Calculated properties

compound, symmetry, theory, alloy formation enthalpy from the R-3m parent compounds Pb2BiI and Pb2BiBr [meV per atom]
Pb4Bi2IBr, P2/m, PET-MAD-S 1.6 (machine-learned potential), 4.925